Calculated properties

Within HSE06 ΔSCF on r2SCAN geometries, a Ga vacancy complexed with Si incorporated on the As sublattice (VGa–SiAs) in GaAs (charge -2, atom: As with 3 Ga at 2.42 to 2.45 Å, 2.2 Å from the defect) (remark: such values missed their lab check; one k-point can split like atoms by about 0.3 eV) is found to have an As 3d binding energy shift with respect to the pristine bulk of -1.10 eV.